Simulation summary

With DFT (r2SCAN), we obtain for CoAsTe [Pbca, no. 61] a 3d orbital population per Co atom (occupied states) of 7.9, a normalized first moment of the occupied Co 3d projected density of states about the VBM of -1.88 eV, a 4s orbital population per As atom (occupied states) of 1.7, a normalized first moment of the occupied As 4s projected density of states about the VBM of -11.12 eV, a 4p orbital population per As atom (occupied states) of 3.5 and a normalized first moment of the occupied As 4p projected density of states about the VBM of -3.60 eV.
With r²SCAN+rVV10, we obtain for Sn$_{2}$SbTe [I4$_{1}$/amd, no. 141] a 5s orbital population per Sn atom (occupied states) of 1.7, a mean energy of the filled tin 5s states measured from the Fermi level of -6.62 eV, a 5p orbital population per Sn atom (occupied states) of 2.2, a 5s orbital population per Sb atom (occupied states) of 1.6, a mean energy of the filled antimony 5s states measured from the Fermi level of -9.24 eV and a 5p orbital population per Sb atom (occupied states) of 3.4.